Simulation summary

Crystal; Symmetry; Functional; CBM effective mass [mₑ]
orthorhombic ordered In₀.₂Al₀.₈Sb₀.₂As₀.₈; No. 44; r2SCAN meta-GGA; 0.19